DFT results

compound & space group & system & functional & remark & result \\
\hline
zinc-blende ZnS & F-43m & Cr on Zn's site & HSE & - & distance between Cr and its nearest neighbor S in the +1 charge state 2.30 Å; distance of the Cr atom from the lattice site, charge +1 0.09 Å; distance between Cr and its nearest neighbor S in the -1 charge state 2.42 Å; distance of the Cr atom from the lattice site, charge -1 0.01 Å \\
ordered GeSe$_{0.25}$S$_{0.75}$ & #2 & Cr interstitial (Cr$_{i}$), ordered alloy & HSE & this charge state isn't settled & distance between Cr and its nearest neighbor S in the -1 charge state 2.28 Å \\